MgBaSiS4 [No. 11], Mg-site Al, 1 in 4
functional: PBEsol+D3(BJ)
calculated widest gap near the Fermi level: 1.221 eV
calculated gap between filled and empty levels: 0.316 eV